Computed values

Calculations on KSnBrF2 (space group P21/m) with r2SCAN+rVV10 yield a principal component of the electric field gradient at the potassium site of 1.79 ×10²¹ V/m², a quadrupole asymmetry parameter for potassium of 0.45, an unsigned quadrupole coupling constant (QCC) of K of 2.61 MHz, a highest K NQR frequency of 1.35 MHz, a principal component of the electric field gradient at the tin site of -21.8 ×10²¹ V/m² and a quadrupole asymmetry parameter for tin of 0.23. With r²SCAN, we obtain for LiRuO4 (space group Cmcm) a total magnetic moment per atom of 0.2 μ_B/atom. Calculations on C2H6ClN5 (space group P212121) with r2SCAN+rVV10 yield a m*_h,b of 3.3 m₀, a m*_h,a of 12 m₀ and an effective hole mass along the crystallographic c axis of 16 m₀. With r²SCAN, we obtain for Ti5MnGa2 (space group I4/mmm) a Mn atomic magnetic moment μ(Mn) of -1.93 μ_B. Calculations on FePt2O6 (space group P-31m) with r²SCAN yield a plasma frequency of 1.03 eV, an rms electron group velocity at E_F of 1.09 ×10⁵ m/s, a resistivity–mean free path product (ρλ) of 54.8 ×10⁻¹⁶ Ω m², a lowest free-carrier plasma energy of 0.91 eV, a largest intraband plasma frequency of 1.24 eV and a best-axis ρλ of 38.6 ×10⁻¹⁶ Ω m². With r2SCAN+U+rVV10, we obtain for NiZrBr6 (space group P-31m) a ⟨V_Bader⟩(Ni) of 11.1 Å³, a ⟨V_Bader⟩(Zr) of 12.5 Å³ and a ⟨V_Bader⟩(Br) of 35.1 Å³. With r2SCAN+rVV10, we obtain for CsSbCl4 (space group C2/m) a nearest-neighbour bond length d(Sb–Cl) of 2.42 angstrom and a nearest-neighbour bond length d(Cs–Cl) of 3.43 angstrom. With r2SCAN+rVV10, we obtain for La6As5 (space group C2/m) an elastic constant C11 of 101 GPa, an elastic constant C12 of 29.3 GPa, an elastic constant C13 of 41.7 GPa, an elastic constant C22 of 102 GPa, an elastic constant C23 of 41.5 GPa and an elastic constant C33 of 91.8 GPa. Calculations on PrHAt2 (space group R3m) with r2SCAN+rVV10 yield an E_f of -1.3 eV/atom. With r²SCAN, we obtain for SrLa2Cu2 (space group P4/mbm) an interband part of Im ε(ω) at a photon energy of 0.5 eV of 81, an interband part of Im ε(ω) at a photon energy of 0.75 eV of 42, an interband part of Im ε(ω) at a photon energy of 1 eV of 35, an interband part of Im ε(ω) at a photon energy of 1.25 eV of 28, an interband part of Im ε(ω) at a photon energy of 1.5 eV of 24 and an interband part of Im ε(ω) at a photon energy of 2 eV of 13. With r2SCAN shifted to the HSE06 gap, we obtain for KAu(IO3)4 (space group P1) a n_∞ of 2.02, an ion-clamped dielectric constant of 4.09, a refractive index at a wavelength of 589 nm of 2.09, a double refraction at long wavelengths of 0.212, a Δn at 589 nm of 0.246 and a V-number of 19. Calculations on CaSc2 (space group P4/nmm) with r²SCAN yield an average partial charge on calcium by Bader partitioning of 0.98 e and an average partial charge on scandium by Bader partitioning of -0.49 e. Calculations on La3Cu4P4 (space group Immm) with r²SCAN yield an average volume per atom of 18 Å³/atom. With r²SCAN, we obtain for NiRh6Pt (space group C2/m) an average volume per atom of 14 Å³/atom. With r2SCAN+rVV10 shifted to the HSE06 gap, we obtain for Tl3Y2USe6 (space group C2/m) a calculated absorption edge offset above E_g of 0.01 eV, a photon energy at which the direct absorption coefficient reaches 10 μm⁻¹ of 1.74 eV, an α_dir(589 nm) of 8.4 per μm and an ideal solar cell efficiency for a 0.5 μm thick absorber with direct absorption only of 29.5 %. With r²SCAN, we obtain for RbTlAgF6 (space group C2) a valence band effective density of states N_v at room temperature of 9.8e+20 per cm³, a VB1–VB2 splitting in the spin channel of the VBM of 0.24 eV and an absolute VBM↑–VBM↓ separation of 0.08 eV.